{"formula": "WCoIr", "sg": "Imm2", "xc": "r²SCAN", "total magnetic moment per atom [μ_B/atom]": 0.45}
{"formula": "VAu5", "sg": "P2/m", "case": "(001) biaxial strain, ε = +0.75%", "xc": "GGA-PBEsol", "total magnetic moment per atom [μ_B/atom]": 0.00}
{"formula": "GdSiO", "sg": "C2/m", "case": "uniaxial strain ∥ [11-20]: +2%", "xc": "r²SCAN", "total magnetic moment per atom [μ_B/atom]": 0.00}
{"formula": "NdInOSe2", "sg": "P4/nmm", "xc": "HSE", "total magnetic moment per atom [μ_B/atom]": 0.60}